According to r2SCAN, HfNbCN (R3m) (uniaxially strained by +1.5% along [1-100]) has a mean density of states in a window of roughly ±0.2 eV centred on EF of 0.329 states/eV per atom, a Fermi velocity averaged over the Fermi surface of 6.707 10⁵ m/s, an E(ε) − E(0) of 3.466 meV atom⁻¹ and a uniaxial stress (+ tensile, − compressive) of 6.583 GPa.
At the r2SCAN+D3(BJ) level, B2 MgAu (Pm-3m) (under 5 GPa pressure) shows a mean density of states in a window of roughly ±0.2 eV centred on EF of 0.257 states/eV per atom and a Fermi velocity averaged over the Fermi surface of 14.19 10⁵ m/s.
According to r2SCAN+rVV10, CrWN2 (P-6m2) ((0001) plane strained biaxially by -1%) has a mean density of states in a window of roughly ±0.2 eV centred on EF of 0.650 states/eV per atom, a Fermi velocity averaged over the Fermi surface of 2.299 10⁵ m/s, a spin polarization ratio near the Fermi energy of 82.42 % and a largest atomic spin magnetic moment of 1.637 Bohr magnetons.
According to PBE, TiNiSi2 (P4/mmm) has a mean density of states in a window of roughly ±0.2 eV centred on EF of 0.491 states/eV per atom.
At the PBEsol level, Li2AuSb (F-43m) (lattice parameters set to Li2AgSb values) shows a mean density of states in a window of roughly ±0.2 eV centred on EF of 0.082 states/eV per atom.
At the PBE level, Co3Sn2Te2 (R-3m) shows a mean density of states in a window of roughly ±0.2 eV centred on EF of 0.775 states/eV per atom.
According to PBEsol, Bi3As5 (R3m) (under 1 GPa pressure) (remark: doubtful) has a mean density of states in a window of roughly ±0.2 eV centred on EF of 0.083 states/eV per atom.
At the LDA level, PtNiSi (F-43m) (at 20 GPa) shows a mean density of states in a window of roughly ±0.2 eV centred on EF of 0.554 states/eV per atom and a Fermi velocity averaged over the Fermi surface of 7.150 10⁵ m/s.